DFT results

Crystal	Space group	Case	expt.	Method	Result
ordered Cd0.5Mg0.25Zn0.25S0.75Te0.25	Pm	-	-	PBE0@PBE	theoretical largest E_g near the Fermi energy 2.676 eV; theoretical HOMO-LUMO gap 2.676 eV
K8Sn3SiO12	Pm	-	-	LDA	reciprocal of the direction-averaged inverse hole effective mass 3.415 m_e
NiVSi	F-43m	-	-	LDA	largest on-site spin moment 0.849 Bohr magnetons
dolomite-type BaB2TiO6	R-3	-	-	r2SCAN	theoretical largest E_g near the Fermi energy 2.946 eV; theoretical HOMO-LUMO gap 2.946 eV
MoIrO5(010) slab	Amm2	9.9 Å thick film	-	PBE	average nearest-neighbour interatomic distance 1.883 Å; film thickness measured between the outermost atomic centers 8.772 Å; closest atom–atom distance 1.770 Å
HfO2	Pca21	-	HfO2 (phase not stated): band gap 6.0 eV	LDA	theoretical band gap E_g 4.2 eV
beta-GaInO3(100) slab	-	19.4 Å thick film	-	PBEsol+D3(BJ)	IP 6.6 eV
perovskite cesium cadmium fluoride	-	-	bulk modulus 63.31 GPa (cubic perovskite, 298 K, adiabatic, from single-crystal elastic constants, ultrasonic pulse)	PET-MAD-S 1.6 (machine-learned potential)	bulk elastic modulus 62 GPa
GaBP2	P3m1	(11-20) surface, 3.5 Å film	-	PBE	CBM depth below vacuum 4.3 eV
SiO2	Fddd	B substituting for Si, 1 in 12	-	PBEsol	total spin moment m_s of the cell 1 Bohr magnetons; largest on-site spin moment 0.174 Bohr magnetons
SiGeN2O	P21	As at the O position (AsO), 25% As doping	-	AM05	total spin moment m_s of the cell 1 Bohr magnetons; largest on-site spin moment 0.309 Bohr magnetons
ordered Si0.5Ge0.25Sn0.25(11-20) slab	P3m1	8.2 Å film with H-terminated surfaces	-	PBE	IP 4.8 eV